Simulation summary

Formula; Symmetry; Case; Functional; Remark; Result
C54 TiSi₂; -; (111) surface plane, terminated by Si over Si and Ti; r2SCAN; -; outer atoms move out from slab middle (Si) -0.31 Å
CdCu₂GeSe₂S₂; #42; (111) surface plane, terminated by a half layer of Cd over S and, on the other side, terminated by a half layer of Cd over Se; r2SCAN; -; "mean surface energy 0.53 J/m²; mean tensile surface stress averaged over directions 0.1 N/m"
BaRh₂P₄O₁₄; #2; (001) surface plane, terminated by O over O; r2SCAN; -; outer atoms move out from slab middle (O) -0.06 Å
BaRuO₄ (barium ruthenium oxide); #14; neutral barium vacancy, μ_Ba at the Ba-rich limit; r2SCAN; -; formation energy 8.1 eV
Sc₃InS₆ (scandium indium sulfide); #146; magnesium at the indium position; DD-RSH-CAM; -; "transition level above valence band (+1/-1) 0.63 eV; transition level below conduction band (+1/-1) 2.11 eV"
Cd₄SeS₃; #31; cadmium vacancy, 2a (0, 0.16, 0); r²SCAN+rVV10 with HSE06 band edges; further charges may be stable; "transition level above valence band (-1/-2) 1.08 eV; transition level below conduction band (-1/-2) 0.96 eV"
HfTeS; #39; -; r²SCAN+rVV10; -; "layer step in vacuum level 0.03 eV; layer thickness between outermost nuclei 3.15 Å; layer spacing in the crystal 6.51 Å; shortest contact between layers 3.68 Å"
Y₄Rh₉Ge₅ (yttrium rhodium germanide); #166; (0001) surface plane, terminated by Y over 3 Rh; r2SCAN; -; work function 2.5 eV